With r²SCAN+rVV10//rev-vdW-DF2, we obtain for Ru(cymene)(tmm) adsorbed on Ru(0001) precovered with 5.0 O per nm² (1.59 nm² cell, cymene: p-cymene, tmm: trimethylenemethane) (remark: the same calculation in rev-vdW-DF2 missed its lab check on clean surfaces) an Ead (negative = bound) of -1.89 eV and an adsorption energy difference from the bare surface (positive if weaker) of 0.39 eV.